Computed values

formula & case & functional & remark & Mo 3d5/2 binding energy (referenced to the Fermi level, calibrated to one measured line) [eV] & Mo 3d5/2 core-level shift with respect to the substrate line [eV] & initial-state term of ΔE$_{B}$(Mo 3d5/2) relative to the substrate line [eV] & final-state contribution to the Mo 3d5/2 core-level shift relative to the substrate peak [eV] \\
\hline
clean Mo(110) & surface Mo atom (bonded to H and 10 Mo; level with the adsorbate-free surface's top heavy atom) beside reacted Ta(NMe2)5 (split into C8H24N4Ta (on Mo) and C2H6N (on Mo)), coverage 0.89 per nm² & r2SCAN ΔSCF on r2SCAN+rVV10 geometries & its lab check passed, but had no case like this; other products may be lower & 227.60 & -0.29 & -0.18 & -0.11 \\